DFT results

1. Ru3Ni2 (Cmmm, orthorhombic): hybrid DFT (HSE06) lowest optical phonon at the zone centre (negative if imaginary) 72.93 cm⁻¹
2. TlNaTeBr4Cl2 (C2, monoclinic): hybrid DFT (HSE06) volume 36 Å³/atom
3. AuCuAl2Te4 (I-42m): DFT (r2SCAN) volume 29 Å³/atom
4. ZrCdNAs (R-3m, rhombohedral), on the lattice of ThCdNAs: DFT (LDA) density of states within about 0.2 eV of the Fermi level 0.167 states/eV per atom
5. cuprous aluminum tetrabromide (CuAlBr4) (I-4, tetragonal): PET-MAD-S 1.6 (machine-learned potential) bulk modulus 12 GPa
6. L12 TiIr3 (Pm-3m, cubic), +2% biaxial strain in the (111) plane, other dimensions held: DFT (r2SCAN) lowest optical phonon at the zone centre (negative if imaginary) 112.4 cm⁻¹
7. ruthenium monoboride (RuB) (P-6m2, hexagonal), +3.6% biaxial strain in the (11-20) plane: DFT (r2SCAN) calculated band gap 0.0 eV
8. indium(III) phosphate (InPO4) (I-4, tetragonal): DFT (PBEsol) transverse speed of sound in a polycrystal 1.617 km/s, elastic Debye temperature 207.0 K
9. Ga2BP3 (P3m1, trigonal): hybrid DFT (HSE06) calculated band gap 1.6 eV
10. YSc2In2N5 (C2/m, monoclinic): DFT (PBEsol) volume 12 Å³/atom
11. cubic barium tin oxide (Pm-3m, cubic): DFT (r2SCAN) density 7.160 g/cm³, mean distance to the nearest neighbour 2.237 Å, lattice constant a 4.131 Å, mean distance from Ba to its 5 nearest neighbours 2.921 Å; vs measured: density = 7.232 g/cm³ (perovskite type, X-ray cell volume), a = 4.117 Å (cubic)
12. Hf2Mo3Pt (R-3m): DFT (PBEsol) lowest optical phonon at the zone centre (negative if imaginary) 81.51 cm⁻¹
13. CaAg2S4 (I41/a, tetragonal): DFT (PBEsol) elastic constant C44 16.94 GPa, Poisson's ratio (Hill average) 0.372, longitudinal speed of sound in a polycrystal 4.176 km/s, transverse speed of sound in a polycrystal 1.887 km/s, elastic Debye temperature 231.4 K
14. TaGeAs (I4mm, tetragonal): hybrid DFT (HSE06) bulk modulus 159 GPa
15. ZnCdBr4 (P2221, orthorhombic): optB88-vdW calculated smallest direct gap 2.526 eV
16. Pd3AgCu2 (P4/mmm): HISS+SOC calculated band gap 0.0 eV